Formula & Symmetry & Case & Functional & Remark & Result \\
\hline
(21-30)-plane 180° domain wall of wz-ZnO & - & IDB* inversion domain boundary, kinks every 2½ unit cells, wall step by motion of these kinks, biaxial strain of -3% normal to the c axis & LDA on r2SCAN+rVV10 geometries & not checked against measurements & areal energy density of the domain wall 258.4 mJ/m²; domain-wall migration barrier per unit area 144.5 mJ/m² \\
4H-silicon carbide & - & substitutional Rh on the Si site (Rh_Si), at the h site of Si, total magnetic moment 2 μ_B for q = -1 and 3 μ_B for q = -2 & DD-r2SCAN & such values missed their lab check & FWHM at 0 K of the luminescence from hole capture by a centre of charge -2 0.38 eV \\
gas-phase ligand exchange via proton transfer WCl5 + (CH3)3CNH2 → W((CH3)3CNH)Cl4 + HCl & - & - & r2SCAN-D4//ωB97X-D3(BJ) & the same calculation in ωB97M-V missed its lab check on transition metals' reaction enthalpies; strong spin-orbit coupling is left out & ΔH_rxn at 298 K -26.1 kJ mol⁻¹ \\
interstitial-type H defect near the interface of a monoclinic HfO2(001) layer on non-crystalline SiO2 & - & in monoclinic HfO2, 5.6 Å from interface 2, bonded to 1 O in the +1 charge state and to 3 Hf in the -1 charge state & HSE06 hybrid DFT & one site in one model; its depth differs with its charge & net spin moment, q = -1 0.00 μ_B; length of the shortest bond formed by the H atom, with Hf, charge state -1 1.994 angstrom; Q(H) from IAO analysis, charge state -1 -0.22 e \\
Si2=N• dangling bond near the Si3N4/Si(111) interface & - & d_int = 3.1 Å (in a-Si3N4, from interface #2) & HSE06 hybrid DFT & one site in one model; this method missed its lab check & Fermi-contact term A_iso for N-14, atom of highest spin density, q = 0 24.0 MHz \\
Au & Fm-3m & coherent twin boundary on (111), under 2% compressive biaxial strain in the plane & r2SCAN meta-GGA & not checked against measurements & planar fault energy 2.7 mJ/m² \\
non-crystalline In-Ga oxide of metal composition In:Ga = 3:1 & - & H atom (neighbours In at 2.00 Å (which has 6 O), In at 2.04 Å (5 O), In at 2.17 Å (5 O); nearest O at 2.66 and 2.72 Å) at an O vacancy holding one H (charge +1; as H on metal; the missing O was bonded to 3 In; nearest metals In at 2.0 Å, In at 2.1 Å, In at 2.2 Å, In at 3.7 Å and In at 3.7 Å) & LAK on r2SCAN geometries & such values missed their lab check, which had only other elements; a learned potential made the glass & ²H quadrupole coupling C_Q (eQV_zz/h) -0.034 MHz; quadrupole asymmetry parameter η 0.43 \\
bare Ru(0001) slab & - & O atom (in Cl3OW; bonded to W, and to Ru of the surface) of reacted WOCl4 (split into Cl3OW (on Ru) and Cl (on Ru)), areal coverage of 0.99 per square nanometer & PBEsol ΔSCF on r2SCAN+rVV10 geometries & its lab check passed, but had no case like this; other products may be lower & BE(O 1s) relative to the Fermi edge with single-line experimental calibration 530.49 eV \\
amorphous TiO2 film surface with an areal OH density of 4.1/nm² & - & reaction [C4H12NSi]* + Ru(tmm)(CO)3 → [C4H12NSi]Ru(tmm)(CO)2* + CO (Ru(tmm)(CO)3 = tricarbonyl(trimethylenemethane)ruthenium) at a full inhibitor layer of bis(dimethylamino)dimethylsilane (bound by SiMe2(NMe2)2 + H* → SiC4H12N* + C2H7N; 2.0 per nm²), 1.46 nm² of surface per supercell & r2SCAN+rVV10 & an unconfirmed saddle; one patch of a glass that a learned potential made & dTS(Ru–N), reacting atoms 2.92 angstrom; dTS(Ru–C), reacting atoms 2.69 angstrom \\
hydroxylated (101) surface of α-cristobalite SiO2, 4.9 OH nm⁻², all single silanols & - & reaction O-H* + WF6 → O-WF5* + HF (first ligand exchange), slab model with a 1.63 nm² lateral cell & transition-state theory on rev-vdW-DF2//r2SCAN+rVV10 & r2SCAN+rVV10 missed its lab check on barriers & base-10 logarithm of the per-site rate (s⁻¹, per free site) of barrier crossing from the gas at 1 Torr and 100 °C -8.2; base-10 logarithm of the per-site rate (s⁻¹, per free site) of barrier crossing from the gas at 1 Torr and 200 °C -6.5; base-10 logarithm of the per-site rate (s⁻¹, per free site) of barrier crossing from the gas at 1 Torr and 300 °C -5.3; base-10 logarithm of the per-site rate (s⁻¹, per free site) of barrier crossing from the gas at 1 Torr and 400 °C -4.5; log₁₀ of the first-order rate constant for reaction from the adsorbed state, in s⁻¹, at 100 °C 0.0; log₁₀ of the first-order rate constant for reaction from the adsorbed state, in s⁻¹, at 200 °C 2.2 \\
the reaction AlHI* → AlH* + I* on Al/Sc-terminated Al3Sc(111) & - & - & r2SCAN+rVV10//rev-vdW-DF2 & the same calculation in rev-vdW-DF2 missed its lab check & activation energy from the adsorbed reactant 0.11 eV \\
gaseous PtCl3 & - & name: platinum trichloride & ωB97X-D3(BJ) & - & Pt Hirshfeld charge 0.46 e; Hirshfeld q_min(Cl) -0.16 e; most positive Hirshfeld charge on a single Cl atom -0.14 e; Pt Hirshfeld spin population 0.59; lowest integrated spin density on a single Cl atom (Hirshfeld partitioning) -0.01; highest Hirshfeld-partitioned spin population at a single Cl center 0.21 \\
a-Si3N4 with 4.3 NH2/nm² and 4.3 NH/nm² & - & reaction Ru(tmm)(CO)3 → Ru(tmm)(CO)2* + CO (Ru(tmm)(CO)3 = tricarbonyl(trimethylenemethane)ruthenium) at a full inhibitor layer of 2,2,6,6-tetramethyl-3,5-heptanedione (enol) (bound by Hthd + NH2* → C11H19O2* + NH3; 1.7 per nm²), less one molecule per cell,, in-plane cell area 1.16 nm², pressure of the gas 10 Pa & transition-state theory on optB88-vdW//r2SCAN+rVV10 & not checked against measurements; its edge-sharing tetrahedra may be unusually reactive; one patch of a glass that a learned potential made; the reference layer relaxed to a lower form; the slab has a lower form; with estimated vibrations & log10(net TOF / s⁻¹) at 150 °C, without competing reactions -10.8; log10(net TOF / s⁻¹) at 250 °C, without competing reactions -8.8; log10(net TOF / s⁻¹) at 350 °C, without competing reactions -7.4 \\
gaseous InCl(OtBu)⁺ & - & cation of: (tert-butoxo)chloroindium & ωB97M-V//ωB97X-D3(BJ) & the ion is at best metastable & 2S+1 (ground state) 1 \\
perovskite SrTiO3 & - & (001) film at -3% biaxial strain, space group I4cm & DFT-LDA & not checked against measurements & computed electronic band gap 2.33 eV \\
anatase-type TiO2 with Ti-site co-doping by 3 Ga and 3 Ta per 8 formula units & - & single quasirandom supercell with P1 symmetry at zero stress, a ≤ b along the ideal anatase axes & PBEsol on r2SCAN+rVV10 geometries & not checked against measurements & average Born effective charge of Ga along the a axis 3.41 e; average Born effective charge of Ga along the b axis 3.14 e; mean Born effective charge Z*cc of Ga 3.70 e; average Born effective charge of O along the a axis -2.60 e; average Born effective charge of O along the b axis -2.80 e; mean Born effective charge Z*cc of O -2.40 e \\
silicon-doped HfO2 in the polar Pca2_1 phase, Si on 6.25% of cation sites & - & film constrained in plane to the (111) net of the polar phase, biaxially strained by +1%, own lowest-energy orientation, alloy modeled by one Hf30Si2O64 SQS & HSE06 on r2SCAN+rVV10 geometries & not checked against measurements & computed electronic band gap (counting any defect levels) 6.08 eV \\
dissociative ionization of gas-phase HfCl4(PH3) by electron impact to give HfCl3(PH3)⁺ + Cl + 2e⁻ & - & - & r2SCAN-D4//ωB97X-D3(BJ) & not checked against measurements & thermodynamic energy threshold E_thr at 0 K 11.21 eV \\
Fe (single atom) / free-standing pristine 1L 1T-ZrS2 & - & where the adatom comes to rest & r2SCAN+rVV10 & - & net Bader charge of Fe 0.64 e; μ_Fe (Hirshfeld) 2.65 μ_B; total spin magnetic moment 2 μ_B; minimum Fe–S distance 2.22 angstrom; minimum Fe–Zr distance 2.88 angstrom \\
2H-molybdenum disulphide & P6_3/mmc & substitutional P on the S site (P_S), 2H polytype, at the measured lattice, charge -1, atom: S with 3 Mo at 2.39 Å, 3.2 Å from the defect & HSE06 ΔSCF on r2SCAN geometries & such values missed their lab check, which had only other elements & ΔEB(S 2p) relative to the perfect crystal -0.50 eV \\
diamond cubic silicon & Fd-3m & interstitial Ti (Ti_i), charge +1, spin 3/2, about Td symmetry, nucleus: Si with 4 Si at 2.33 to 2.42 Å and 1 Ti at 2.47 Å, 2.47 Å from the atom with the most spin, mean of 4 alike & r2SCAN on HSE06 geometries & the isotropic part lacks core polarization & ²⁹Si Fermi contact term 9.26 MHz; b(²⁹Si) (A∥ = a + 2b) -1.15 MHz \\
low-density a-InGaZnO4 (ρ = 5.53 g/cm³) & - & O atom (neighbours Ga at 1.85 Å (which has 4 O), Zn at 2.04 Å (3 O), Zn at 2.05 Å (5 O), In at 2.14 Å (5 O)), melt-quench model no. 3, without defects & LAK ΔSCF on r2SCAN geometries & not checked against measurements; a learned potential made the glass & core-electron binding energy shift ΔCEBE of O 1s from the O mean in the defect-free film 0.60 eV \\
fluorine substituting for oxygen in amorphous indium zinc oxide with In:Zn = 2:1 & - & O site with In nearest neighbors at 2.07, 2.15, 2.23 and 2.52 Å before doping, EC − EF = 0, energies referred to ½F2 and ½O2 & HSE06 (relaxed in HSE06) & a learned potential made the glass; not checked against measurements; one site in one model; the ion has left its site, so it's more like an interstitial near a neutral vacancy & E^f (q = -1) 0.57 eV \\
gas-phase dissociation AlMe2(StBu)⁺ → AlMe2 + StBu⁺ (rearranged) & - & - & ωB97M-V//ωB97X-D3(BJ) & not checked against measurements & reaction energy for dissociation at 0 K 2.12 eV \\